Simulation summary

TaWS3Se (P3m1) by r2SCAN+D3(BJ) (remark: doubtful) => density of states within about 0.4 eV of the Fermi level 0.333 states/eV per atom
Pt2Al3 (P-3m1) by PBEsol => density of states within about 0.4 eV of the Fermi level 0.190 states/eV per atom
PdNiSi (P31m) by r2SCAN => density of states within about 0.4 eV of the Fermi level 0.215 states/eV per atom
NaCuAs (P63/mmc), neutral Na vacancy, 24-atom cell by PBE (remark: doubtful) => density of states within about 0.4 eV of the Fermi level 0.596 states/eV per atom
MoAl5 (R-3c) by rev-vdW-DF2 => density of states within about 0.4 eV of the Fermi level 0.252 states/eV per atom
WRuN2 (P3m1), neutral interstitial C atom, calculated in a cell of 32 atoms by PBEsol => density of states within about 0.4 eV of the Fermi level 0.476 states/eV per atom
Sr2HfRuO6 (I4/m) by PBE => density of states within about 0.4 eV of the Fermi level 0.290 states/eV per atom, spin polarisation near the Fermi level -73.37 %, largest spin moment on one atom 1.401 μB
TiP-type ZrAs (P6_3/mmc) by LDA => density of states within about 0.4 eV of the Fermi level 0.357 states/eV per atom
VPtS4 (P-3m1), substitutional Sb impurity at the Pt site, site fraction 1/4 by PBEsol => density of states within about 0.4 eV of the Fermi level 0.554 states/eV per atom, spin polarisation near the Fermi level 56.51 %, net spin moment of the cell 4.913 μB, largest spin moment on one atom 1.203 μB
Hf3WO8 (P-4m2) by r2SCAN+D3(BJ) => density of states within about 0.4 eV of the Fermi level 0.299 states/eV per atom
V2NbC3 (P-3m1) by RPBE => density of states within about 0.4 eV of the Fermi level 0.539 states/eV per atom
hcp Cd, substitutional Au atom, site fraction 1/36 by r2SCAN => density of states within about 0.4 eV of the Fermi level 0.240 states/eV per atom
TiNbGe2 (Amm2), Ag substituting for Ti, 11.1% Ag by PBEsol => density of states within about 0.4 eV of the Fermi level 0.637 states/eV per atom
HfTa2NbC4 (Cmmm) by LDA+SOC => density of states within about 0.4 eV of the Fermi level 0.315 states/eV per atom
HfW2NbO8 (P2/m), neutral W vacancy, 24-atom cell by r2SCAN => density of states within about 0.4 eV of the Fermi level 0.230 states/eV per atom
AgTeSe2 (I4/mmm) by revPBE+D3(BJ) (remark: doubtful) => density of states within about 0.4 eV of the Fermi level 0.471 states/eV per atom